Calculated properties

According to rVV10, a freestanding sheet of hafnium titanium platinum selenide HfTiPt2Se8 (C2, No. 5) (layer count 1) has a cleaving energy of 0.41 J m-2. According to HSE06+D3, a freestanding sheet of titanium chloride TiCl2 (Fmm2, No. 42) (4-layer stack) has a cleaving energy of 0.25 J m-2. At the rVV10 level, a freestanding sheet of tantalum manganese telluride TaMnTe2 (P21/c, No. 14) (2-layer stack) shows a cleaving energy of 0.50 J m-2. At the HSE06+D3 level, a freestanding sheet of Ga6Te5Se (Cm, No. 8) (layer count 1) shows a cleaving energy of 0.18 J m-2. According to rev-vdW-DF2, a freestanding sheet of lead tin selenide Pb5SnSe6 (Amm2, No. 38) (layer count 1) has a cleaving energy of 0.45 J m-2. According to HSE06+D3, a freestanding sheet of TeSe2 (C2/m, No. 12) (3-layer stack) has a cleaving energy of 0.24 J m-2. According to rVV10, a sheet of Ni5SiSe2 (I4/mmm) (2 layers) has a cleaving energy of 0.61 J m-2. At the vdW-DF-C09 level, a freestanding sheet of Sr2SeBr2 (R-3m, No. 166) (2-layer stack) shows a cleaving energy of 0.24 J m-2. According to rVV10, a freestanding sheet of Hf2STe3 (C2/m, No. 12) (3-layer stack) has a cleaving energy of 0.34 J m-2. At the r2SCAN+D3(BJ) level, a sheet of GaCl (C2/m) (1 layer) shows a cleaving energy of 0.18 J m-2. At the HSE06+D3 level, a sheet of HgGaTeI (P3m1) (2 layers) shows a cleaving energy of 0.18 J m-2. According to r2SCAN+rVV10, a freestanding sheet of MoTaS2Te2 (Pm, No. 6) (2-layer stack) has a cleaving energy of 0.40 J m-2.